ordered Ga0.875Al0.125As [F-43m, No. 216], bismuth substituting for gallium (BiGa), chemically ordered alloy, 4a site, 4 As neighbors, mean bond length 2.46 Å / DD-RSH-CAM / nearest-neighbour distance dNN of Bi (neighbour: As), charge +2 2.66 Å / Bi dopant offset from the lattice site at q = +2 0.05 Å / nearest-neighbour distance dNN of Bi (neighbour: As), charge +1 2.71 Å / Bi dopant offset from the lattice site at q = +1 0.03 Å / nearest-neighbour distance dNN of Bi (neighbour: As), charge 0 2.76 Å / Bi dopant offset from the lattice site at q = 0 0.30 Å